Computed values

Calculations on Hf$_{4}$ZrW$_{3}$C$_{8}$ (Cm, monoclinic) (+2.4% biaxial strain in (001), no Poisson relaxation) with SevenNet-0 (machine-learned potential) yield an E$_{strain}$ of 23.36 meV per atom and an average in-plane stress (tensile positive) of 12.55 GPa.
With rigid-ion Morse (force field), we obtain for cubic SrTiO3 (Pm-3m) (+2% biaxial strain in the (001) plane, other dimensions held) an E$_{strain}$ of 10.69 meV per atom and an average in-plane stress (tensile positive) of 6.712 GPa.
Calculations on fluorite CaF$_{2}$ (biaxially strained by -1% in the (001) plane) with PBE yield an E$_{strain}$ of 1.598 meV per atom and an average in-plane stress (tensile positive) of -1.794 GPa.
With PET-OMat-S (machine-learned potential), we obtain for SiO2 (Fd-3m) (+3.6% uniaxial strain along [001]) an E$_{strain}$ of 6.057 meV per atom and a tension-positive uniaxial stress of 3.237 GPa.
With r²SCAN, we obtain for HfZr$_{3}$O$_{8}$ (Amm2, orthorhombic) (biaxially strained by -0.5% in the (010) plane) an E$_{strain}$ of 0.654 meV per atom and an average in-plane stress (tensile positive) of -1.545 GPa.
Calculations on a sheet of WSSe (+1% biaxial strain in its plane) with PET-OMat-S+D3(BJ) (machine-learned potential) yield an E$_{strain}$ of 2.947 meV per atom and a mean in-plane 2D stress (positive = tensile) of 1.539 N/m.
With PET-OMat-S (machine-learned potential), we obtain for pyrochlore In$_{2}$Ge$_{2}$O$_{7}$ (biaxially strained by +1% in the (001) plane) an E$_{strain}$ of 2.672 meV per atom and an average in-plane stress (tensile positive) of 3.826 GPa.
Calculations on half-Heusler LiMgP (+1% strain applied along the [110] axis) with PET-OMat-S (machine-learned potential) yield an E$_{strain}$ of 0.556 meV per atom and a tension-positive uniaxial stress of 0.984 GPa.
Calculations on BaSrZr2O6 (P4/mmm) (-1.6% biaxial strain in the (110) plane) with PBE (remark: doubtful) yield an E$_{strain}$ of 7.687 meV per atom.
Calculations on Co$_{4}$AlSiO$_{8}$ (F$\bar{4}$3m, cubic) (+2.4% strain applied along the [111] axis) with PET-OMat-S (machine-learned potential) yield an E$_{strain}$ of 3.644 meV per atom and a tension-positive uniaxial stress of 5.068 GPa.
Calculations on SiGe (Cm, monoclinic) (+1.6% biaxial strain in (010), no Poisson relaxation) with PBE yield an E$_{strain}$ of 6.378 meV per atom and an average in-plane stress (tensile positive) of 2.807 GPa.
With PBEsol, we obtain for IrCo$_{5}$ (C2/m, monoclinic) (+1.5% [100] uniaxial strain, lateral dimensions fixed) (remark: doubtful) an E$_{strain}$ of 3.033 meV per atom.